We ran r2SCAN on nitrogen incorporated in place of oxygen in an amorphous InGaZnO<sub>4</sub> network quenched at 3 kelvin per picosecond (charge +1, as N bonded to an O, with O bonded to Ga at 2.01 Å, In at 2.29 Å, Zn at 2.46 Å, and N bonded to In at 2.10 Å, In at 2.28 Å, In at 2.32 Å) (remark: a learned potential made the glass) and found that its O-N bond length is 1.562 Å, its highest harmonic wavenumber of the defect's atoms, with the host held is 714 cm-1, its Bader charge of that O is -0.90 e and its Bader charge of that N is -0.90 e.